Computed values

| formula | symmetry | system | method | CBM depth below vacuum [eV] |
|---|---|---|---|---|
| Gd3BiO7 (102) | P-1, triclinic | terminated by 3 O over 3 O and O, from the bulk band edges | DFT (r2SCAN) | 4.60 |